At the PBE+D3(BJ) level, neutral interstitial lithium in 1T-titanium(IV) selenide (under -3.6% of biaxial strain in the (0001) plane, 27-atom cell, Ti-rich) shows a formation energy of -1.62 eV.
At the PET-OMat-S (machine-learned potential) level, a neutral magnesium vacancy (next to 2 Ge and 10 Mg) in rhombohedral Mg<sub>5</sub>Ge (R32) (24-atom cell, Mg-rich) shows a formation energy of 0.62 eV.
According to PW91, a neutral Li vacancy (site 2 of 2) in Li2TaNbO6 (R3) (40-atom cell, from the pure elements) (remark: doubtful: it includes the strain energy of another functional's geometry) has a formation energy of 5.69 eV.
According to PBE+D3(BJ), a neutral S vacancy in antifluorite Na2S (Fm-3m) (48-atom cell, S-rich) (remark: doubtful: it includes the strain energy of another functional's geometry) has a formation energy of 4.42 eV.
At the DFT (PBEsol) level, a neutral Si-on-Pt antisite (site 4 of 4) in Pt4GeSi3 (Pm) (32-atom cell, from the pure elements) shows a formation energy of 2.82 eV.
According to PBEsol+D3(BJ), a neutral lanthanum-on-aluminum antisite defect in tetragonal AlLaSi (I4<sub>1</sub>md) (30-atom cell, from the pure elements) (remark: doubtful: it includes the strain energy of another functional's geometry) has a formation energy of 2.09 eV.
According to rVV10, a neutral Si-on-Ge antisite in Sn2SiGeC4 (P-4m2) (32-atom cell, from the pure elements) (remark: doubtful: it includes the strain energy of another functional's geometry) has a formation energy of -1.32 eV.
At the DFT (PBEsol) level, a neutral Ge-on-Si antisite (next to 4 Ge, 1 Mo, 1 Si and 4 W) in W2MoGe2Si4 (Fmm2) (27-atom cell, from the pure elements) shows a formation energy of 0.64 eV.
According to DFT (PBE), a neutral tantalum vacancy in orthorhombic NbTa<sub>2</sub>C<sub>3</sub> (Immm) (30-atom cell, from the pure elements) has a formation energy of 3.86 eV.
According to DFT (r2SCAN), a neutral P-on-Si antisite (4-fold site) in Hf3Si3P8 (C2) (28-atom cell, from the pure elements) has a formation energy of 0.42 eV.
At the r²SCAN+D3(BJ) level, a neutral strontium vacancy in tetragonal SnTiSr<sub>2</sub>O<sub>6</sub> (I4/m) (30-atom cell, from the pure elements) (remark: doubtful: it includes the strain energy of another functional's geometry) shows a formation energy of 10.18 eV.
At the vdW-DF2 level, a neutral antimony vacancy (4-fold site) in tetragonal AgLaSb<sub>2</sub> (P4/nmm) (32-atom cell, from the pure elements) (remark: doubtful: it includes the strain energy of another functional's geometry) shows a formation energy of 0.83 eV.